Simulation summary

MoSi2 (space group I4/mmm), Sn on Si's site; RPBE on r2SCAN geometries (remark: not checked against measurements; may not be converged with the cell's size); solution energy of Sn relative to bulk Sn and bulk Si 2.05 eV